Calculated properties

Within r²SCAN+U+rVV10, LiFeBr4 (space group I-4, No. 82) is found to have a hole mass (in the ab plane) of 3.9 m_e and a hole mass (along c) of 2.2 m_e.